TaAl6 (space group I4/mmm), (001) surface, 14.3 Å film by MS-B86bl -> work function 4.28 eV
MgScGa (space group P63/mmc), (10-10) surface, 12.3 Å film by optB88-vdW -> work function 3.95 eV
Hf$_2$PtSe$_4$Te$_2$, neutral platinum-on-selenium antisite (site 3 of 4) in a sheet, vs. pure elements, 27 atoms/cell by HSE -> ΔE$_f$ 1.60 eV
ScFe$_4$Al$_8$ (space group I4/mmm), neutral scandium-on-iron antisite, vs. pure elements, 26 atoms/cell by HSE (remark: doubtful: it includes the strain energy of another functional's geometry) -> ΔE$_f$ 1.94 eV